Computed values

According to r2SCAN+rVV10, Ta(NMe2)5 adsorbed on fluorinated rutile SnO2(110), with 4.7 terminal F and 4.7 bridging F per nm² (coverage 0.78 per nm², intact) (remark: the gap nearly closes, so it's sensitive to the cell and method) has a shortest non-bonded adsorbate H to surface F distance of 2.27 Å, a largest change in tantalum-nitrogen bond length on adsorption of 0.096 Å, a largest change in carbon-nitrogen bond length on adsorption of 0.015 Å and a largest change in carbon-hydrogen bond length on adsorption of -0.010 Å.